NASICON-type KSn₂(PO₄)₃, holes / HSE06 + spin-orbit coupling (remark: The holes are so heavy that they may hop rather than move in bands, which the calculation assumes) / Seebeck coefficient at 300 K (doping 1e+18 per cm³) 779 μV/K / Seebeck coefficient at 300 K (doping 1e+19 per cm³) 580 μV/K / Seebeck coefficient at 300 K (doping 1e+20 per cm³) 382 μV/K / Seebeck coefficient at 300 K (doping 1e+21 per cm³) 182 μV/K
NaSr3Be3(BO3)3F4 [R3m], holes / HSE06 + spin-orbit coupling / highest power factor over relaxation time (300 K) 9.6 ×10¹⁰ W/(m K² s) / highest power factor over relaxation time (600 K) 14 ×10¹⁰ W/(m K² s) / highest power factor over relaxation time (900 K) 14 ×10¹⁰ W/(m K² s)
Ag2ZnFeF7 [Imma] / r2SCAN+U / rms displacement at 298 K (Ag, a) 0.131 Å / rms displacement at 298 K (Ag, b) 0.149 Å / rms displacement at 298 K (Ag, c) 0.161 Å / rms displacement at 298 K (Zn, a) 0.095 Å / rms displacement at 298 K (Zn, b) 0.101 Å / rms displacement at 298 K (Zn, c) 0.106 Å
K₂ZnSi₂O₆ [C222₁] / r²SCAN (remark: signs depend on the cell's orientation) / electrons' part of the Pockels coefficient (r63) 0.03 pm/V / electrons' part of the Pockels coefficient (r41) 0.03 pm/V / electrons' part of the Pockels coefficient (r52) 0.03 pm/V
MgAl2O4 spinel [Fd-3m], holes / r2SCAN + spin-orbit coupling / Seebeck coefficient at 600 K (doping 1e+18 per cm³) 875 μV/K / Seebeck coefficient at 600 K (doping 1e+19 per cm³) 677 μV/K / Seebeck coefficient at 600 K (doping 1e+20 per cm³) 478 μV/K / Seebeck coefficient at 600 K (doping 1e+21 per cm³) 279 μV/K
SrAlH₅ [Pbcm] / HSE06 / electronic permittivity 4.18 / refractive index 2.04 / birefringence 0.062 / reflectance below the gap 0.118 / electronic polarisability 8.92 Å³ per formula unit
Ge3TeSe2 [P3m1], electrons / HSE06 + spin-orbit coupling / Seebeck coefficient at 900 K (doping 1e+18 per cm³) -169 μV/K / Seebeck coefficient at 900 K (doping 1e+19 per cm³) -343 μV/K / Seebeck coefficient at 900 K (doping 1e+20 per cm³) -205 μV/K / Seebeck coefficient at 900 K (doping 1e+21 per cm³) -103 μV/K
CuMnSnS4 [Imma], at 600 K / r²SCAN / frequency below which heat is carried in 100 nm grains (50%) 51 cm-1 / frequency below which heat is carried in 100 nm grains (90%) 136 cm-1
AgAlS₂ [P3m1] / r²SCAN / nearest neighbours (Al–S) 2.38 Å / nearest neighbours (Ag–S) 2.42 Å
Sr₃Se₂S [P3̄m1], at 300 kelvin / r2SCAN+rVV10 / cubic forces at classical thermal displacements percent of harmonic 18 / four phonon percent of heat carrying phonons scattering 11 / tunnelling percent of conductivity 1
Ag₂MnTeO₆ [R3] / r2SCAN+U and HSE06 / strongest infrared line 463 cm-1 / strongest infrared line's intensity 2297 km/mol / total infrared intensity 6380 km/mol / highest polar longitudinal frequency 681 cm-1
NbO(PO₄) [P4/n] / HSE06 / electronic permittivity 3.60 / refractive index 1.90 / birefringence 0.006 / reflectance below the gap 0.096 / electronic polarisability 9.37 Å³ per formula unit